Simulation summary

LDA run on scheelite-type BaO4W [I41/a, no. 88], (001) surface, 12.5 Å film finished: valence band maximum below the vacuum level = 7.20 eV
vdW-DF-cx run on hexagonal BaBiLi [P63/mmc, no. 194] finished: ΔEf = -0.95 eV per atom
AM05 run on rhombohedral Ag3IS [R3, no. 146], chlorine substitutional on sulfur, 1 in 7 finished: calculated largest spacing between adjacent energy levels near the Fermi level = 0.480 eV, calculated occupied-unoccupied gap = 0.000 eV; vs experimental value: undoped Ag3IS (β, Pm-3m): optical gap = 1.11 eV (298 K, annealed, photoacoustic spectroscopy)
SevenNet-l3i5 (machine-learned potential) run on orthorhombic Ca2InNi4Sb3 [C222, no. 21], barium substitutional on calcium, 1 in 6 finished: substitution energy E_sub = 0.03 eV
GAM run on chalcopyrite P2SnZn [I-42d, no. 122], molybdenum substitutional on tin, 1 in 10 finished: net μ_spin per cell = 2.002 μ_B, largest local spin magnetic moment μ_spin = 1.508 μ_B
LDA run on Sc4Ga3Ge [Pmm2], neutral Sc vacancy (next to 6 Ga and 1 Ge), 32-atom cell, from the pure elements (remark: doubtful: it includes the strain energy of another functional's geometry) finished: formation energy = 3.46 eV
SCAN+rVV10 run on orthorhombic Au2CuNiSn2 [Immm, no. 71], (001) surface, 12.7 Å film (remark: doubtful: it includes the strain energy of another functional's geometry) finished: surface formation energy = 1.05 J/m^2
PBEsol run on tetragonal AuMgY2 [P4/mmm, no. 123], (110) surface, 10.4 Å film finished: D(E) averaged from about 0.2 eV below to about 0.2 eV above EF = 0.919 states/eV per atom